DFT results

formula	symmetry	case	functional	remark	result
β-Ga2O3	-	oxygen vacancy defect, on the O site with 3 Ga neighbours at a mean 1.91 Å, net spin 1 μB at charge +1 and 0 μB at charge 0, in a metastable form at charge 0	DD-r2SCAN	one charge is never the lowest (negative U); the host also self-traps holes; from an extrapolated curve; such barriers missed their lab check, and real ones can be far lower	height of the crossing point above the initial-state minimum in the configuration coordinate diagram, hole capture at q = 0 0.96 eV
a single Ir adatom at a B step (with a triangular microfacet) of Ru(0001)	-	-	RPBE	the same calculation in r2SCAN+rVV10 missed its lab check on barriers	upper-terrace diffusion barrier (hopping) 0.576 eV; edge-diffusion activation barrier at the lower step edge (hop mechanism) 0.729 eV; step-edge crossing barrier for a downward hop, referenced to the adatom at the upper edge 0.375 eV; EES (hopping), descent saddle relative to terrace saddle 0.008 eV; step-descent barrier by exchange, from the upper step edge 0.554 eV; excess energy of the exchange-descent transition state over the terrace-diffusion transition state 0.187 eV
a-Ga-Zn-O (cation ratio Ga:Zn = 5:1)	-	Ga atom (neighbours O at 1.82, 1.89, 1.91 and 1.92 Å; nearest metal Ga at 3.11 Å; 1.91 Å from the defect) at an O vacancy (charge +2; the missing O was bonded to 4 Ga; nearest metals Ga at 1.9 Å, Ga at 2.1 Å, Ga at 2.2 Å, Ga at 2.4 Å and Ga at 3.6 Å)	HSE06 ΔSCF on r2SCAN geometries	not checked against measurements; a learned potential made the glass; without the cell's charged background, about 0.2 eV higher per unit of positive charge	Ga 2p chemical shift in binding energy, referenced to the average of all Ga sites in the defect-free film 0.55 eV
MoSi2	I4/mmm	C11b structure, under a constant hydrostatic tension of 2 GPa, in shear on (110) along [1-11], other stresses relaxed, stress and strain counted from the hydrostatic state	r2SCAN meta-GGA	not checked against measurements	ideal shear strength (first maximum of the true stress) 30.5 GPa; engineering shear strain γ at the ideal shear strength 24.5 %
elementary step CH3C(O)NCH2* + O* → CH3C(O)NCH* + OH* on Ni(111)	-	-	optB88-vdW//rev-vdW-DF2	the same calculation in rev-vdW-DF2 missed its lab check	activation barrier with respect to the separately adsorbed reactants 1.48 eV
gas-phase reaction Si(CH3)3(OCH3) + SiF(OSiH3)3 → SiF(CH3)3 + Si(OCH3)(OSiH3)3	-	second reactant: a molecular model of a fluoride; surface modeled: silica	r2SCAN-D4//ωB97X-D3(BJ)	not checked against measurements	ΔH‡ (298 K, singlet path, vs. separated reactants) 88.7 kJ mol⁻¹
InAs (space group F-43m) doped with Te to 1.1×10²¹ cm⁻³ (6.25% substitution of As)	-	periodic array of neutral dopants, at the undoped r2SCAN+rVV10 lattice, no spin-orbit coupling	TASK on r2SCAN geometries	the same calculation in HSE06 missed its lab check	absorption-edge blueshift of the pristine host in the rigid-band approximation (RBA) at equivalent electron doping 1.528 eV; rigid-band electron optical effective mass of the undoped host at equal carrier density 0.272 mₑ; unscreened ħω_p (undoped host, rigid bands, same electron concentration) 2.37 eV
a-SiO2 with an OH site density of 4.1 sites/nm²	-	reaction SiMe2(nBu)(NMe2) → SiC8H21N(H)* (in which the surface's O-H bond parts, with what it took from the surface in brackets; SiMe2(nBu)(NMe2) = butyl(dimethylamino)dimethylsilane), 1.45 nm² cell	HSE06-D3(BJ)//r2SCAN+rVV10	not checked against measurements; one patch of a glass that a learned potential made; the slab has a lower form	reaction energy from the separated reactants to the adsorbed products -1.61 eV
wurtzite AlN co-doped with Zn (16.7% of cation sites) and V (8.33% of cation sites)	-	stress-free, one quasi-random Al36Zn8V4N48 cell	r2SCAN meta-GGA	the same calculation in r2SCAN+rVV10 missed its lab check; the gap is narrow, which makes responses unsure	electromechanical coupling factor kt² 4.8 %
first transition state in the aqueous cleavage of the Si-O bond of Si(OH)3-OB(OH)3⁻ (a cluster model of borosilicate glass) by H3PO4	-	3 further explicit waters, etchant at 1 mol/L, associative path; at this point: Si-O forms	ωB97M-V/SMD//B3LYP-D4	-	Si(central)–O(leaving) Wiberg index 0.68; IAO partial charge of the central Si 1.88 e; leaving O atom charge (IAO) -0.88 e; WBI of the forming Si–O bond 0.26
ScGe	Cmcm	(101) top surface, current in that plane and perpendicular to [10-1], single crystal with fully diffuse surfaces	r2SCAN + a Boltzmann size-effect model	not checked against measurements; its bulk resistivity comes from a calculation that missed its lab check	electrical resistivity as a 5 nm thin film at 295 K 74.6 uOhm cm; electrical resistivity as a 10 nm thin film at 295 K 52.9 uOhm cm; electrical resistivity as a 20 nm thin film at 295 K 42.3 uOhm cm
(11-20)-oriented α-AlF3	-	reaction Al* + F* + Hhfac(g) → Al(hfac)* + HF(g) at a top Al atom (originally bonded to 5 F), 1.39 nm² cell	RPBE//r2SCAN+rVV10	not checked against measurements	reaction energy of ligand uptake -0.04 eV
gas-phase oxidative addition IrCp(CO) + CH4 → IrH(CH3)Cp(CO)	-	-	PW6B95-D3(BJ)//ωB97X-D3(BJ)	the same calculation in ωB97M-V missed its lab check on transition metals' reaction enthalpies; strong spin-orbit coupling is left out	ΔrH(298 K) -148.2 kJ mol⁻¹
Co	Fm-3m	unsupported (111) film with a thickness of 1.2 nm, made, 6 atomic layers	RPBE on rescaled PBEsol geometries	-	DOS at EF 0.817 states/(eV atom)
InCl3 adsorbed on bare C54-TiSi2(001)	-	coverage 0.64 per nm², reacted: split into In (on Si) and 3 × Cl (on Ti), 3 In-Cl bonds opened	r2SCAN+rVV10	not checked against measurements; the thin slab distorts; counts from the monomer, though the vapour can be largely dimers; the surface is metastable, as it has a lower form; other products may be lower	energy of reactive adsorption from the gas phase, negative for exothermic adsorption -5.07 eV
gas-phase dissociative ionization e⁻ + MeCN → CMe + N⁺ + 2 e⁻	-	parent molecule: acetonitrile	B2GP-PLYP-D3(BJ)//ωB97X-D3(BJ)	this method's mean absolute error is over its lab check's limit	thermodynamic energy threshold E_thr at 0 K 23.73 eV
polar orthorhombic (Pca21) ZrO2	-	(001) film at +2% biaxial strain, uniform polarization reversal with the polar and spacer layers swapping roles	DFT (PBEsol)	not checked against measurements	half the switched polarization along c 46.5 μC cm⁻²
β-Si3N4(0001) with 6.0 OH and 6.0 NH per nm²	-	reaction Mo(CO)6 → Mo(CO)5* + CO, 1.50 nm² cell	HSE06-D3(BJ)//r2SCAN+rVV10	r2SCAN+rVV10 missed its lab check on barriers; the slab has a lower form	energy barrier with respect to the adsorbed state 1.49 eV; transition-state energy referenced to the reactants at infinite separation 0.82 eV
an isolated pair of neutral As and Hg atoms	-	lowest electronic state found, spin-unrestricted	scalar-relativistic r2SCAN	-	⟨S**2⟩ at r = 0.8 Å 0.75; ⟨S**2⟩ at r = 0.9 Å 0.75; ⟨S**2⟩ at r = 1 Å 0.76; ⟨S**2⟩ at r = 1.1 Å 0.75; ⟨S**2⟩ at r = 1.2 Å 0.75; ⟨S**2⟩ at r = 1.3 Å 0.75
clean (110) surface of molybdenum	-	reaction [C5H7O2]* + Mo(PhEt)2 → [C5H7O2]Mo(PhEt)* + PhEt (Mo(PhEt)2 = bis(ethylbenzene)molybdenum) at a full inhibitor layer of acetylacetone (enol) (bound by Hacac → C5H7O2* + ½ H2; 3.3 per nm²), less one molecule per cell,, 1.54 nm² cell, gas at 10 Pa	transition-state theory on rev-vdW-DF2//r2SCAN+rVV10	not checked against measurements; an upper limit; from a constrained structure, not a true saddle; with estimated vibrations	decadic logarithm of the rate coefficient in s⁻¹ for reaction out of the adsorbed state at 250 °C -5.0
4H-SiC	-	tungsten substitutional on silicon, 4H polytype, charge -1, spin 3/2, on the hexagonal site of Si, about C3v symmetry	r2SCAN on HSE06 geometries	-	net unpaired spin on all carbon atoms combined 0.62 electrons; net unpaired spin on all silicon atoms combined 0.80 electrons; net unpaired spin on all tungsten atoms combined 1.59 electrons
reaction 2 RuCl2(CO)3(g) + 13/3 SiH3N(CH3)2(g) → Ru2Si3(s) + 4/3 SiHCl3(g) + 13/3 CH3NCH2(g) + 6 CO(g) + 8 H2(g)	-	-	RPBE//rev-vdW-DF2	this method missed its lab check, putting depositions too far uphill	E_elec(products) − E_elec(reactants) 3.42 eV; reaction Gibbs energy at 200 °C with all gaseous species at partial pressures of 1 bar -5.90 eV; reaction Gibbs energy at 300 °C with all gaseous species at partial pressures of 1 bar -7.56 eV; reaction Gibbs energy at 400 °C with all gaseous species at partial pressures of 1 bar -9.23 eV
gaseous GaH2(OtBu)	-	name: (tert-butoxo)dihydridogallium	ωB97M-V//ωB97X-D3(BJ)	not checked against measurements	IP_vert 9.78 eV; adiabatic ionization energy 8.95 eV; adiabatic electron affinity (EA_a) 0.23 eV; vertical detachment energy of the anion 1.13 eV
Cu substitution for W at the (114)[1-10] symmetric tilt GB in C11b-type WSi2	-	substituting for W 0.1 Å from the boundary plane, one solute atom per 0.82 nm²	r2SCAN meta-GGA	not checked against measurements	solute binding energy relative to a substitutional site in bulk WSi2, negative if bound -1.30 eV
reaction [Al(H2O)6]³⁺ + C7H3NO4²⁻ ⇌ [Al(C7H3NO4)(H2O)3]⁺ + 3 H2O in aqueous solution	-	ligand, in any protonation state: dipicolinate	ωB97M-V/SMD//B3LYP-D4 with 12 explicit outer waters	this method missed its lab check; the method's mean absolute error on like measurements is 1.8 log units; a structure keeps a stray imaginary mode	log K for binding at 25 °C 11.4; standard-state reaction Gibbs free energy (25 °C) -65.2 kJ mol⁻¹
(-111) twin interface in monoclinic HfO2	-	-	r2SCAN meta-GGA	-	largest interstitial void radius, measured to the nearest nucleus 2.10 Å
the gas-phase dissociative electron attachment e⁻ + CH2FCH=CH2 → CH2FCHCH + H⁻	-	parent molecule: 3-fluoropropene	ωB97M-V//ωB97X-D3(BJ)	not checked against measurements	thermodynamic energy threshold E_thr at 0 K 4.00 eV
the reaction CHCHCHCHCHCHCCH* → CHCHCHCHCHCHCC* + H* on Cu(111)	-	-	harmonic transition-state theory on r2SCAN+rVV10//rev-vdW-DF2	the same calculation in rev-vdW-DF2 missed its lab check on barriers	log10 of the forward rate coefficient in s⁻¹ at 200 °C 0.4; log10 of the forward rate coefficient in s⁻¹ at 300 °C 2.8; log10 of the forward rate coefficient in s⁻¹ at 400 °C 4.4; 300 °C reverse rate constant per site at unit coverages, log10(k/s⁻¹) 3.1
Si30C10O55H30 model of organosilicate glass (SiCOH) with a methyl-to-silicon ratio of 1:3	-	reaction Si-CH3 + HF → Si-F + CH4 of one molecule with one Si-CH3 bond, mean over 3 typical bonds	r2SCAN+rVV10	this method missed its lab check on reaction energies; the glass is a bond-switching model	reaction energy (relative to the gas-phase molecule and pristine glass, by-product in the gas phase, negative if exothermic) -1.53 eV
clean (100)-oriented TiN surface	-	reaction SiMe3(OMe) → SiMe3* + OMe* (SiMe3(OMe) = methoxytrimethylsilane), 1.16 nm² cell, gas at 10 Pa	transition-state theory on r2SCAN+rVV10	this method missed its lab check on sticking probabilities; a higher saddle may lie on the way; no saddle was found; the path is probably at a poor site; the product can fall back, so it assumes a further step that takes 1 s	lg(r_net / s⁻¹) per site, competing pathways excluded, T = 150 °C -5.7; lg(r_net / s⁻¹) per site, competing pathways excluded, T = 250 °C -7.4; lg(r_net / s⁻¹) per site, competing pathways excluded, T = 350 °C -8.6; lg(r_net / s⁻¹) per site, competing pathways excluded, T = 450 °C -9.4
gaseous WFCl2⁺	-	triplet, cation of: dichlorofluorotungsten	ωB97X-D3(BJ)	a ground state's spin is unsure	distance between the tungsten and fluorine atoms 1.789 Å; W–Cl interatomic distance (central atom to ligand) 2.176 Å; θ(Cl–W–Cl) 108 °; Cl-W-F bond angle (min.) 125 °; maximum bond angle θ(Cl-W-F) 126 °
GaN, layered hexagonal, buckling suppressed by constraint, Ge dopant on 12.5% and compensating V_cation on 4.17% of cation sites	-	stress-free, one quasi-random Ga40Ge6N48 cell	DFT-LDA	not checked against measurements	ΔE relative to wurtzite 415.4 meV per formula unit